Compound & System & Method & Remark & Binding energy Eb of the fluorine 1s level with respect to the vacuum level of the surface without adsorbates (calibrated to one measured line) [eV] \\
\hline
hydroxylated monoclinic HfO2 (001) facet with 7.6 μ-OH groups per nm² & F atom (bonded to C; F-C 1.34 Å; one of 3 alike) of intact adsorbed hexafluoroacetylacetone (enol), surface coverage 0.95 nm⁻² & HSE06 ΔSCF on r2SCAN+rVV10 geometries & its lab check passed, but had no case like this; at best metastable, as a reacted form is lower & 693.21 \\
hydroxylated monoclinic ZrO2 (-111) facet with 4.5 μ-OH groups per nm² & F atom (bonded to C; one of 3 alike) of intact adsorbed CF3COOH, surface coverage 0.75 nm⁻² & HSE06 ΔSCF on r2SCAN+rVV10 geometries & its lab check passed, but had no case like this; at best metastable, as a reacted form is lower; a bond of the surface opens & 692.68 \\